pre-reaction complex of the gas-phase insertion WCl₅ + SiH₂ → W(SiH₂Cl)Cl₄, doublet by r2SCAN-D4//ωB97X-D3(BJ) (remark: not checked against measurements; strong spin-orbit coupling is left out) → enthalpy minus the summed enthalpies of the isolated reactants, all at 298 K -130.3 kJ mol⁻¹
reactant complex of the gas-phase reaction RuCp2 + SiH(OSiH3)3 → RuHCp + Si(OSiH3)3(cyclo[CHCHCHCHCH]), singlet; second reactant: a molecular model of a hydride; surface modeled: silica by PW6B95-D3(BJ)//ωB97X-D3(BJ) (remark: not checked against measurements) → enthalpy minus the summed enthalpies of the isolated reactants, all at 298 K 107.9 kJ mol⁻¹
pre-reaction complex of the gas-phase protolysis CoCl₂ + HI → CoClI + HCl, quartet by r2SCAN-D4//ωB97X-D3(BJ) (remark: not checked against measurements) → enthalpy minus the summed enthalpies of the isolated reactants, all at 298 K -40.9 kJ mol⁻¹
gas-phase WCl₆ + Al(CH₃)₃ ligand-exchange product complex before dissociation into W(CH₃)Cl₅ and Al(CH₃)₂Cl, singlet by ωB97M-V//ωB97X-D3(BJ) (remark: not checked against measurements) → enthalpy minus the summed enthalpies of the isolated reactants, all at 298 K -119.7 kJ mol⁻¹
the product complex of the gas-phase abstraction InF3 + SiH3 → InF2 + SiH3F, doublet by ωB97M-V//ωB97X-D3(BJ) (remark: not checked against measurements) → enthalpy minus the summed enthalpies of the isolated reactants, all at 298 K -246.3 kJ mol⁻¹
reactant complex of the gas-phase oxidative addition Ru(PhEt) + HCl → RuH(PhEt)Cl, triplet; PhEt: ethylbenzene by r2SCAN-D4//ωB97X-D3(BJ) (ωB97X-V for some structures) (remark: not checked against measurements) → enthalpy minus the summed enthalpies of the isolated reactants, all at 298 K -58.2 kJ mol⁻¹
ligand-transfer intermediate in the gas-phase reaction Zn(C₂H₅)₂ + Al(CH₃)₃ → Zn(C₂H₅)(CH₃) + Al(C₂H₅)(CH₃)₂, singlet, with both the old and the new bonds, off the path by r2SCAN-D4//ωB97X-D3(BJ) (remark: not checked against measurements) → enthalpy minus the summed enthalpies of the isolated reactants, all at 298 K -57.7 kJ mol⁻¹
the product complex of the gas-phase ligand exchange Ru(C2H5)Cp(CO)2 + AlH(CH3)2 → RuHCp(CO)2 + Al(C2H5)(CH3)2, singlet by r2SCAN-D4//ωB97X-D3(BJ) (remark: not checked against measurements) → enthalpy minus the summed enthalpies of the isolated reactants, all at 298 K -102.2 kJ mol⁻¹
product complex of the gas-phase protolysis Mo(N(CH3)2)4 + HCl → Mo(N(CH3)2)3Cl + HN(CH3)2, singlet by r2SCAN-D4//ωB97X-D3(BJ) (remark: not checked against measurements) → enthalpy minus the summed enthalpies of the isolated reactants, all at 298 K -108.3 kJ mol⁻¹
reactant complex of the gas-phase abstraction Ni(dmap)2 + OH → Ni(CH3N(CH3)CH2C(CH3)O)(dmap) + H2O, doublet; dmap: 1-dimethylamino-2-propoxide by PBE0-D3(BJ)//ωB97X-D3(BJ) (remark: not checked against measurements) → enthalpy minus the summed enthalpies of the isolated reactants, all at 298 K -135.1 kJ mol⁻¹
SiCl₃(CH₂CH₂CH₃)···Si(OH)(OSiH₃)₃ reactant complex on the gas-phase pathway to SiCl₂(OH)(CH₂CH₂CH₃) + SiCl(OSiH₃)₃, singlet; second reactant: a molecular model of a lone silanol; surface modeled: silica by PBE0-D3(BJ)//ωB97X-D3(BJ) (remark: not checked against measurements) → enthalpy minus the summed enthalpies of the isolated reactants, all at 298 K -25.5 kJ mol⁻¹
gas-phase PtF₆ + AlCl₃ ligand-exchange product complex before dissociation into PtClF₅ and AlCl₂F, triplet by r2SCAN-D4//ωB97X-D3(BJ) (remark: not checked against measurements; strong spin-orbit coupling is left out) → enthalpy minus the summed enthalpies of the isolated reactants, all at 298 K -229.2 kJ mol⁻¹
gas-phase MoF₆ + Al(CH₃)₃ ligand-exchange product complex before dissociation into Mo(CH₃)F₅ and Al(CH₃)₂F, singlet by r2SCAN-D4//ωB97X-D3(BJ) (remark: not checked against measurements) → enthalpy minus the summed enthalpies of the isolated reactants, all at 298 K -176.1 kJ mol⁻¹
gas-phase WOCl₄ + AlI₃ ligand-exchange product complex before dissociation into WOCl₃I and AlClI₂, singlet by ωB97M-V//ωB97X-D3(BJ) (remark: not checked against measurements) → enthalpy minus the summed enthalpies of the isolated reactants, all at 298 K -82.5 kJ mol⁻¹
reactant complex of the gas-phase abstraction Ir(MeCp)(chd) + NH2 → Ir(cyclo[C(CH2)CHCHCHCH])(chd) + NH3, doublet; chd: 1,3-cyclohexadiene by PW6B95-D3(BJ)//ωB97X-D3(BJ) (remark: not checked against measurements) → enthalpy minus the summed enthalpies of the isolated reactants, all at 298 K -9.2 kJ mol⁻¹
the reactant complex of the gas-phase ligand exchange Ni(tmeda)Cl2 + Si2H6 → NiH(tmeda)Cl + SiH3SiH2Cl, triplet; tmeda: tetramethylethylenediamine by PBE0-D3(BJ)//ωB97X-D3(BJ) (ωB97X-V for some structures) (remark: not checked against measurements) → enthalpy minus the summed enthalpies of the isolated reactants, all at 298 K -22.2 kJ mol⁻¹